Simulation summary

Si(100)-(2×1) surface with one NH₂ and one H per dimer and all NH₂ groups aligned on one side of the row, reaction [C4H9S]* + Ru(EtCp)2 → EtCp* + [C4H9S]Ru(EtCp) (Ru(EtCp)2 = bis(ethylcyclopentadienyl)ruthenium) at a full inhibitor layer of butanethiol (bound by BuSH + NH2* → C4H9S* + NH3; 3.4 per nm²), less one molecule per cell,, 1.18 nm² cell, gas at 10 Pa / transition-state theory on r2SCAN+rVV10 (remark: not checked against measurements; a higher saddle may lie on the way; crowded by its periodic images; from a constrained structure, not a true saddle; with estimated vibrations) / log10 of the net turnover frequency in s⁻¹ at 150 °C, neglecting competing reactions: -37.0 / log10 of the net turnover frequency in s⁻¹ at 250 °C, neglecting competing reactions: -30.6 / log10 of the net turnover frequency in s⁻¹ at 350 °C, neglecting competing reactions: -26.2